Within r²SCAN, a (001)-oriented surface of HfCd intermetallic [P4/nmm] (slab: large) is found to have an adsorption energy of O by r2SCAN of -0.01 eV.